DFT results

Crystal  Symmetry  Functional  Remark  Formation energy [eV/atom]
GaInSb2  Ima2  SevenNet-0 (machine-learned potential)  -  -0.12
In5GaP6  P-4m2  PET-MAD-S 1.6+D3(BJ) (machine-learned potential)  -  -0.37
Mo2WNbSe8  Pmm2  optB88-vdW  doubtful: it includes the strain energy of another functional's geometry  -0.64
Y3ScAl2N6  Pmmm  r2SCAN  -  -1.51